Q: What does r2SCAN with HSE06 band edges give for a S antisite on the B site (S(B)) in GaAg2BS4 (space group I-4) (under the most favorable growth conditions for the defect)?
A: The formation energy with Fermi level at valence band top (charge +2) is 2.76 eV, the formation energy with Fermi level at valence band top (charge +1) is 2.35 eV, the formation energy with Fermi level at valence band top (charge 0) is 3.05 eV, the formation energy with Fermi level at valence band top (charge -1) is 4.05 eV, the formation energy with Fermi level at valence band top (charge -2) is 5.95 eV and the formation energy with Fermi level at valence band top (charge -3) is 8.07 eV.